Calculated properties

Crystal	Space group	Case	Theory	Remark	Result
Cd₄SeSTe₂	#82	-	DFT (LDA)	doubtful: it includes the strain energy of another functional's geometry	ΔE_f -0.45 eV/atom
Co4GaAl3	Pmmm	Fe substituting for Al (site 2 of 2), 1 in 12	DFT (r2SCAN)	doubtful	ΔE_sub 0.64 eV
Ca₂MgCu₂	#164	-	AM05	-	mean density of states in a window of roughly ±0.4 eV centred on E_F 0.677 states/eV per atom
Ti₁₅Te₁₀Br₂	#8	near configuration	DFT (r2SCAN)	-	mean density of states in a window of roughly ±0.4 eV centred on E_F 0.757 states/eV per atom; E_int of the pair (< 0 for attraction) 0.013 eV
CaPdAl2Ge	Fmm2	-	PET-MAD-S 1.6 (machine-learned potential)	-	cell volume per atom 19.1 Å³/atom
Co₁₁Pd₃	#156	-	SevenNet-l3i5 (machine-learned potential)	-	ΔE_f 0.02 eV/atom
La2OSe2	Cmc21	(110) surface, 16.1 Å film	hybrid DFT (HSE06)	-	theoretical bandgap energy 2.20 eV
calcium metagermanate perovskite	#62	Zn atom occupying a Ca lattice site (ZnCa), 12.5% Zn doping	DFT (r2SCAN)	-	theoretical largest eigenvalue gap in the neighborhood of the Fermi level 2.870 eV; theoretical energy of the lowest unoccupied state relative to the highest occupied state 2.870 eV